compound; space group; system; theory; cell length a [Å]; c-axis length [Å]; ρ [g/cm3]; average distance from each atom to its closest neighbor [Å]; shortest Ni–X distance (X in the first shell) [Å]; maximum first-shell Ni–neighbour separation r_max [Å]
NiAg2Cu4; R3m, rhombohedral; external pressure of 5 GPa; r²SCAN; 2.639; 44.20; 9.878; 2.516; 2.447; 2.673